DFT results

InCaF6 (space group #225); WC; density of electronic states g(E) within roughly 0.2 eV on either side of the Fermi level: 1.672 states/eV per atom
Sn4NiPd2 (space group #166); MS1; density of electronic states g(E) within roughly 0.2 eV on either side of the Fermi level: 0.353 states/eV per atom
Nb2Pd (space group P4/nmm); optPBE-vdW; V/N: 17.3 A^3/atom
FeLaSe3 (space group #62); DFT (r2SCAN); density of electronic states g(E) within roughly 0.4 eV on either side of the Fermi level: 0.468 states/eV per atom; degree of spin polarisation around EF: -13.15 %; maximum spin magnetic moment on a single atom: 2.996 μ_B
ullmannite-type BiIrSe, under uniaxial strain of +0.8% in the [111] direction; hybrid DFT (HSE06); theoretical Eg: 1.19 eV
GaNiPdHf (space group #216); WC; density of electronic states g(E) within roughly 0.2 eV on either side of the Fermi level: 0.647 states/eV per atom; Fermi velocity averaged over the Fermi surface: 4.002 10⁵ m/s
Mg2Pd6B (space group Fm-3m), +1.5% uniaxial strain along [110]; SevenNet-l3i5 (machine-learned potential); ΔE vs. the undeformed cell: 0.905 meV/atom; applied uniaxial stress (σ > 0 for tension): 1.269 GPa
Sn2Ru3VNb (space group #160); PET-OMAD-S (machine-learned potential); softest optical mode frequency at q = 0 (negative if unstable): 109.6 cm-1
Ga3AlO6 (space group #146), biaxially strained by +3% in the (0001) plane; DFT (PBEsol); conduction-band effective mass: 0.24 m_e
Al7As4Sb3 (space group R3), +2.4% uniaxial strain along [0001], other dimensions held; DFT (r2SCAN); hole eff. mass (directional harmonic avg.): 0.242 m_e; ΔE vs. the undeformed cell: 5.921 meV/atom; applied uniaxial stress (σ > 0 for tension): 3.050 GPa
PdSi2 (space group I4/mmm); hybrid DFT (HSE06); theoretical Eg: 0.00 eV
Ag7Cu (space group #225), biaxially strained by +1% in the (100) plane; DFT (PBEsol); V/N: 16.2 A^3/atom
SnMnMg (space group #129), ferromagnetic configuration; DFT (PBEsol); V/N: 18.7 A^3/atom
Nb3TiGe2Sn2 (space group #156); hybrid DFT (HSE06); ΔEf: -0.23 eV per atom
C22H14N2 (space group #14), 3 GPa; r²SCAN+D3(BJ)-ATM; theoretical smallest valence-to-conduction band gap at the same k-point: 2.131 eV
SnZrHf2O8 (space group #111); mBEEF; ΔEf: -3.24 eV per atom